DFT results

When a short-circuited W(110)/Hf0.5Zr0.5O2(001)/W(110) capacitor with a polar Pca2_1 film (8 cation planes thick, ordered alloy, bcc W strained to fit the film, single domain, polarization counted from cubic fluorite, with Ge in place of all the outermost cations at its top interface, polarized away from the top interface, planes counted from the interface that the polarization points away from) is calculated with r²SCAN+rVV10 (remark: not checked against measurements; an interface reacted), the mean net Bader charge on the cations of cation layer 1 is 1.57 e, the mean net Bader charge on the cations of cation layer 2 is 2.68 e, the mean net Bader charge on the cations of cation layer 3 is 2.67 e, the mean net Bader charge on the cations of cation layer 4 is 2.67 e, the mean net Bader charge on the cations of cation layer 5 is 2.67 e and the mean net Bader charge on the cations of cation layer 6 is 2.67 e.
We ran r²SCAN+rVV10 on the TiN/Al0.67Sc0.33N/TiN stack in short circuit ((0001)-oriented wurtzite film, Ti-terminated (111) electrodes) (8 cation planes thick, ordered alloy with zigzag chains of the rarer cation, rock-salt TiN strained to fit the film, single domain, with 1/3 F added for each outermost cation at its top interface, polarized away from the top interface, planes counted from the interface that the polarization points away from) (remark: not checked against measurements; the electrode is strained by up to 5.6%; an interface reacted) and found that its mean net Bader charge on the cations of cation layer 1 is 1.86 e, its mean net Bader charge on the cations of cation layer 2 is 2.18 e, its mean net Bader charge on the cations of cation layer 3 is 2.23 e, its mean net Bader charge on the cations of cation layer 4 is 2.23 e, its mean net Bader charge on the cations of cation layer 5 is 2.23 e and its mean net Bader charge on the cations of cation layer 6 is 2.22 e.
We ran r²SCAN+rVV10 on a shorted capacitor of polar (Pca21) Hf0.5Zr0.5O2 (001) between Ti-ended TiN(111) electrodes (8 cation planes thick, ordered alloy, rock-salt TiN strained to fit the film, single domain, polarization counted from cubic fluorite, with Ga in place of all the outermost cations and 1/2 O removed for each outermost cation at its top interface, polarized toward the top interface, planes counted from the interface that the polarization points away from) (remark: not checked against measurements; an interface reacted) and found that its mean net Bader charge on the cations of cation layer 1 is 2.23 e, its mean net Bader charge on the cations of cation layer 2 is 2.67 e, its mean net Bader charge on the cations of cation layer 3 is 2.67 e, its mean net Bader charge on the cations of cation layer 4 is 2.67 e, its mean net Bader charge on the cations of cation layer 5 is 2.67 e and its mean net Bader charge on the cations of cation layer 6 is 2.67 e.